DFT results

W2BiRbO8 in C2/c; r2SCAN+rVV10; density 7.95 g cm⁻³; decomposition energy ΔEd (compound minus competing phases) -18 meV/atom; cohesion energy 5.82 eV atom⁻¹
Ag6ClF2 in P-3m1; r2SCAN+rVV10, for the best-conducting or the mean polarisation; lowest plasmon energy for the electric field along the most conductive direction or averaged over directions 2.10 eV
PtB2S4 in I4/m; r2SCAN; volume 17 Å³ per atom
ordered ScMgHg0.5Cd1.5 in R3m; r2SCAN; electrical resistivity at 300 K 12 μΩ cm
CuK3Si4 in Ama2; a learned potential, harmonic, on a structure that the potential relaxed and DFT didn't; lowest zone-center optical phonon frequency (MLIP, imaginary shown as negative) 24 1/cm; highest zone-centre mode wavenumber from an ML force field neglecting LO/TO splitting 492 1/cm; minimum phonon frequency over cell-doubling q-points with a machine-learned interatomic potential (negative values denote imaginary frequencies) -21 1/cm; largest imaginary phonon frequency from a machine-learning potential (given as negative, 0 if none) -21 1/cm; highest phonon wavenumber calculated with a machine-learning force field 494 1/cm
ZnCdCaP2 in P21/m; r2SCAN; net spin moment 0.0 μB per atom
Rb2SeCl6 in Fm-3m, start: r²SCAN; GW (G₀W₀@r2SCAN); theoretical electronic band gap 4.2 eV
In2Zn3S6 in P2/m; r2SCAN, of the electrons alone, at long wavelengths; optical index n 2.364; Δn 0.155
LuRhC2 in Amm2; r2SCAN+rVV10; maximum plasma frequency over all directions 4.09 eV; plasma frequency spread Δωp (max − min) 1.99 eV
PbSb2S4 in R-3m; HSE06; theoretical smallest valence-to-conduction band separation at the same k-point 0.87 eV [measured: PbSb2S4 (zinkenite, F5_6 orthorhombic, Pnma): band gap = 1.13 eV (300 K, photoconductivity spectra)]
ScMgBaF7 in Amm2; r2SCAN (remark: without LO-TO splitting); highest-frequency Γ mode without LO–TO splitting 552 1/cm
Bi2In2Cs in I4/mmm; r2SCAN+rVV10, from the Fermi surface; average plasma frequency 3.45 eV
ScAuCs2I6 in P4/mmm; r2SCAN+rVV10; density 5.22 g cm⁻³; cohesion energy 3.07 eV atom⁻¹
rhodium orthovanadate in I41md; r2SCAN; electronic contribution to the dielectric constant 15.60; wavenumber of the softest optical phonon -148 1/cm; maximum zone-center phonon frequency with LO-TO splitting 811 1/cm; maximum principal refractive index n_max 4.11; largest principal Born effective charge of V 8.49 e
CaLiSBr in P4/nmm; r2SCAN; density 2.97 g cm⁻³
PbTlSCl in Cmcm; r2SCAN+rVV10; lowest optical phonon frequency at Γ -39 1/cm; maximum zone-center phonon frequency with LO-TO splitting 247 1/cm
HgGe3Te4 in Pm-3m; r2SCAN+rVV10; net spin moment 0.0 μB per atom
cubic spinel cadmium indium oxide; r2SCAN; theoretical Kane energy EP of the lowest direct interband transition 0.00 eV
Hf2KN3 in I4/mmm; PBE; density of states effective mass of holes mdh 1.234 m_0; separation ΔE between the top valence band and the next lower band at the hole band edge 0.00 eV
RhMg2BaH8 in Pmmm; r2SCAN+rVV10; formation energy from the elements -0.4 eV atom⁻¹
CaSnP2Se6 in P21; HSE06; theoretical electronic band gap 2.4 eV
AgMoO6As in P212121; HSE06; theoretical smallest valence-to-conduction band separation at the same k-point 3.00 eV
InNaS2 in I-42d; r2SCAN; theoretical electronic band gap 2.5 eV [measured: InNaS2 (R-3m): band gap = 2.3 eV]
AgKTe in P63/mmc; r2SCAN+rVV10; total (electronic + ionic) dielectric constant 10